Computed values

CaPt2Au3 in P6/mmm was studied in DFT-r2SCAN, where its computed electronic band gap Eg with SOC included equals 0.00 eV.
Within DFT-r2SCAN, Au4Sn3 in I-43d is found to have a mean Au Bader volume of 23.1 Å^3 and a mean Sn Bader volume of 19.2 Å^3.
Within DFT-r2SCAN, BaRuIrSi2 in I-4m2 is found to have a 11 component of the elastic stiffness tensor in Voigt notation of 211 GPa, a 12 component of the elastic stiffness tensor in Voigt notation of 80.7 GPa, a 13 component of the elastic stiffness tensor in Voigt notation of 41.2 GPa, a 33 component of the elastic stiffness tensor in Voigt notation of 73.5 GPa, a 44 component of the elastic stiffness tensor in Voigt notation of 58.7 GPa and a 66 component of the elastic stiffness tensor in Voigt notation of 102 GPa.
HfZrAuC in R3m was studied in DFT-r2SCAN, where its Hf 5d projected DOS at the Fermi level (states/eV per Hf atom) equals 0.54, its Zr 4d projected DOS at the Fermi level (states/eV per Zr atom) equals 0.68, its Au 5d projected DOS at the Fermi level (states/eV per Au atom) equals 0.063 and its C 2p projected DOS at the Fermi level (states/eV per C atom) equals 0.097.
Y2Al in P63/mmc was studied in DFT-r2SCAN, where its aluminum electric field gradient (Vzz) equals 0.70 ×10²¹ V/m², its EFG asymmetry parameter η at the Al site equals 0.00, its unsigned quadrupole coupling constant (QCC) of Al equals 2.49 MHz and its highest-frequency Al NQR line equals 0.748 MHz.
Within DFT-r2SCAN, La3CO2 in Fddd is found to have an intensity reflection coefficient at 450 nm of 16 %, an intensity reflection coefficient at 550 nm of 21 %, an intensity reflection coefficient at 633 nm of 23 % and an intensity reflection coefficient at 650 nm of 23 %.
ScHfNi2Sn2 in P3m1 was studied in DFT-r2SCAN, where its average interband ε₂ between 800 and 2500 nm equals 14.
Within DFT-r2SCAN, La2RhAuC in P4/mmm is found to have a mean La Bader volume of 21.9 Å^3, a mean Rh Bader volume of 23.1 Å^3, a mean Au Bader volume of 31.7 Å^3 and a mean C Bader volume of 12.5 Å^3.
Within r²SCAN+rVV10, C21H30CuF6Sb in R3 is found to have a volume per atom of 8.4 Å^3/atom.
Within DFT-r2SCAN, Sc4Mg2Zr in Cmmm is found to have a volume per atom of 24.5 Å^3/atom.
Within DFT-r2SCAN, AgAlSn in P-1 is found to have a Fermi-level DOS including spin-orbit effects of 0.36 per eV per atom.
Within r²SCAN+rVV10, Hg6As2ICl2 in P-1 is found to have an electronic DOS at the Fermi energy of 0.065 per eV per atom.
BaAg2ScSe4 in I222 was studied in r²SCAN+rVV10, where its plasma frequency ωp equals 2.14 eV, its Fermi velocity vF (rms) equals 4.19 ×10⁵ m/s, its product of resistivity and mean free path equals 47.0 ×10⁻¹⁶ Ω m², its minimum plasma frequency equals 1.95 eV, its maximum Drude plasma frequency equals 2.47 eV and its figure of merit ρλ along the optimal transport axis equals 34.9 ×10⁻¹⁶ Ω m².
Within r²SCAN shifted to the HSE06 gap, CsBiPdF6 in Cm is found to have a direct absorption edge (α = 1 μm⁻¹) of 3.97 eV, a computed absorption onset relative to the band gap of 0.55 eV, a direct absorption edge (α = 10 μm⁻¹) of 6.50 eV, a direct optical absorption coefficient α at λ = 589 nm of 0.00 per μm and a theoretical maximum power conversion efficiency of a 0.5 μm thick solar cell from direct absorption of 0.2 %.
Hf2NbGe6 in C222 was studied in DFT-r2SCAN, where its volume per atom equals 17.1 Å^3/atom.
La2Au4InSi3 in P-4m2 was studied in DFT-r2SCAN, where its 11 component of the elastic stiffness tensor in Voigt notation equals 157 GPa, its 12 component of the elastic stiffness tensor in Voigt notation equals 58.6 GPa, its 13 component of the elastic stiffness tensor in Voigt notation equals 96.4 GPa, its 33 component of the elastic stiffness tensor in Voigt notation equals 145 GPa, its 44 component of the elastic stiffness tensor in Voigt notation equals 44.3 GPa and its 66 component of the elastic stiffness tensor in Voigt notation equals 44.5 GPa.
Within r²SCAN+rVV10, C2H9GeNO in Pnma is found to have an unsigned quadrupole coupling constant (QCC) of Ge of 92.1 MHz, a highest-frequency Ge NQR line of 15.3 MHz, a carbon electric field gradient (Vzz) of 2.28 ×10²¹ V/m², an EFG asymmetry parameter η at the C site of 0.05, an oxygen electric field gradient (Vzz) of 21.1 ×10²¹ V/m² and an EFG asymmetry parameter η at the O site of 0.72.
Within DFT-HSE06, Cs2TaClF6 in C2/m is found to have a computed min. direct gap of 4.64 eV, a computed electronic band gap Eg with SOC included of 4.53 eV and a computed spin-orbit-corrected direct band-gap energy of 4.53 eV.
Within DFT-r2SCAN, Li6Sr3Nb2O11 in Pmma is found to have an energy separation between the two highest valence bands of 0.11 eV.
Ag2SnF6 in P42/mnm was studied in DFT-r2SCAN, where its electron mass m* in the basal (ab) plane equals 0.52 m0 and its conduction-band effective mass along c equals 0.50 m0.
Within r²SCAN with spin–orbit coupling, Rb3AlAs2 in Ibam is found to have a hole-band spin splitting of 0.00 meV, a valence-band spin-splitting coefficient α of 0.00 eV Å, a conduction-band spin splitting of 0.00 meV and a spin-splitting parameter α of the conduction band of 0.00 eV Å.
TiFe6Si6 in P6/mmm was studied in DFT-r2SCAN, where its magnetization M equals 0.02 μ_B/atom.
LiRh in P-6m2 was studied in DFT-r2SCAN, where its first-neighbor distance r(Li–Li) equals 2.65 Å and its first-neighbor distance r(Rh–Rh) equals 2.65 Å.
Nb3W4Mo in P4/mmm was studied in DFT-r2SCAN, where its bulk modulus equals 258 GPa.